Simulation summary

Formula	Symmetry	Case	Theory	Result
monoclinic Sr2ZrTiO6	C2/m, No. 12	-0.8% equibiaxial strain in (001)	r2SCAN+D3(BJ)-ATM	min. optical phonon freq. at Γ (imag. as negative) 68.41 cm^-1; mean electronic dielectric constant ε_∞ 4.835; zero-frequency electronic refractive index (directional average) 2.199
trigonal HfNbMo2N4	P3m1, No. 156	-	SevenNet-l3i5 (machine-learned potential)	min. optical phonon freq. at Γ (imag. as negative) -133.3 cm^-1
TiPt2O6	P-31m	-	DFT-r2SCAN	min. optical phonon freq. at Γ (imag. as negative) 154.5 cm^-1; average κ_L at 300 K 30.20 W/m·K; in-plane (⊥ c) lattice thermal conductivity at 300 K 34.75 W/m·K; κ_ph ∥ c at 300 K 21.08 W/m·K; isotopically pure lattice thermal conductivity κ_pure at 300 K, averaged over x, y and z 30.60 W/m·K
rhombohedral Al2B3P4Sb	R3m, No. 160	-	SevenNet-l3i5 (machine-learned potential)	min. optical phonon freq. at Γ (imag. as negative) 74.05 cm^-1
rhombohedral BaPdAgZn	R3m, No. 160	-	DFT-HSE06	min. optical phonon freq. at Γ (imag. as negative) 53.41 cm^-1
Hf2Sn2O	P-3m1	-	DFT-r2SCAN	min. optical phonon freq. at Γ (imag. as negative) 39.04 cm^-1
monoclinic LiSn2I5	C2, No. 5	-	DFT-PBEsol	min. optical phonon freq. at Γ (imag. as negative) 26.72 cm^-1; mean electronic dielectric constant ε_∞ 8.273; zero-frequency electronic refractive index (directional average) 2.876
Cu2ZnGeTe4	I-42m	-	DFT-r2SCAN	min. optical phonon freq. at Γ (imag. as negative) 55.31 cm^-1
zinc-blende beryllium selenide	-	+3% equibiaxial strain in (001)	DFT-PBEsol	min. optical phonon freq. at Γ (imag. as negative) 482.1 cm^-1; average κ_L at 300 K 89.93 W/m·K; in-plane (⊥ c) lattice thermal conductivity at 300 K 91.47 W/m·K; κ_ph ∥ c at 300 K 86.87 W/m·K; isotopically pure lattice thermal conductivity κ_pure at 300 K, averaged over x, y and z 202.8 W/m·K
rhombohedral Sn3SiO8	R-3, No. 148	-	PET-OMat-S (machine-learned potential)	min. optical phonon freq. at Γ (imag. as negative) 92.66 cm^-1; average κ_L at 300 K 5.523 W/m·K; in-plane (⊥ c) lattice thermal conductivity at 300 K 5.124 W/m·K; κ_ph ∥ c at 300 K 6.320 W/m·K; isotopically pure lattice thermal conductivity κ_pure at 300 K, averaged over x, y and z 5.607 W/m·K
Cu3Au-type PtCu3	-	-1.2% equibiaxial strain in (001)	DFT-PBEsol	min. optical phonon freq. at Γ (imag. as negative) 140.7 cm^-1
rhombohedral NiAgAl2	R3m, No. 160	-	DFT-HSE06	min. optical phonon freq. at Γ (imag. as negative) 71.69 cm^-1